Calculated properties

Crystal, Symmetry, Case, Functional, Volume [Å³ per atom]
LaAlTeSe, Pm, -1.5% uniaxial strain along [010], GGA-PBEsol, 26.1
trigonal Pb2Cu2YBa, P-3m1, -, r²SCAN, 26.4
PbBi2O4, C2/m, -, r²SCAN, 18.2
RuCo3Ni3, R3m, -, PET-OMat-S (machine-learned potential), 11.4
SrCd2As2, P-3m1, +0.8% uniaxial strain along [0001], GGA-PBEsol, 25.2
orthorhombic PbSiOSe2, P212121, -, GGA-PBEsol, 24.4
Hf4MnRu, Pmmn, -, GGA-PBEsol, 17.6
Ba3Mg6Pt3Ag2Au, Fmm2, -, r²SCAN, 24.3